First-principles data

crystal	symmetry	method	E_form [eV per atom]	experimental value
SnGeSeS	Pmc2_1	optB86b-vdW	-0.37	-
Mo12CrFe7O48	R3	r2SCAN+U	-1.88	-
Cu2ZnSiSe3S	Cm	DFT-r2SCAN	-0.53	-
La2Au	Pnma	DFT-r2SCAN	-0.63	-
Heusler GaVFe2	-	r2SCAN+rVV10	-0.18	-
Al7PbTl3S13	R3c	DFT-r2SCAN	-1.12	-
Ga2YSrAs3	P3m1	DFT-r2SCAN	-1.02	-
Sn3GaCuMgAs6	P2_1	r2SCAN+rVV10	-0.15	-
WSc6O12	R-3	DFT-r2SCAN	-3.57	formation enthalpy = -6577.2 kJ/mol
Li3Mg2NbO6	C2/m	DFT-HSE06	-2.60	-
Sc2Co3Si3O12	Ia-3d	r2SCAN+U	-2.72	-
Bi3Mg2Ba2	C2/m	r2SCAN+rVV10	-0.88	-
GaAlTe2	Cmc21	r2SCAN+rVV10	-0.43	-
CuRuMn2	P4/mmm	DFT-r2SCAN	-0.13	-
HfK2O3	Cmcm	DFT-r2SCAN	-2.72	-
Sc2Hf2N3F2	R-3m	DFT-r2SCAN	-2.60	-